Computed values

RhTa5W4 (space group #123) | r2SCAN meta-GGA | bare plasma frequency ωpl 5.03 eV | root mean square (RMS) electron velocity on the Fermi surface 5.56 ×10⁵ m/s | ρ0 × λ 12.0 ×10⁻¹⁶ Ω m² | minimum plasma energy ħω_p 4.21 eV | plasma frequency along the direction where it is highest 5.40 eV | ρλ product along the best axis 10.4 ×10⁻¹⁶ Ω m²
Sr2Pt4ZnSi3 (space group P-4m2) | r2SCAN meta-GGA | bare plasma frequency ωpl 4.37 eV | root mean square (RMS) electron velocity on the Fermi surface 5.21 ×10⁵ m/s | ρ0 × λ 14.6 ×10⁻¹⁶ Ω m² | minimum plasma energy ħω_p 3.09 eV | plasma frequency along the direction where it is highest 4.89 eV | ρλ product along the best axis 11.8 ×10⁻¹⁶ Ω m²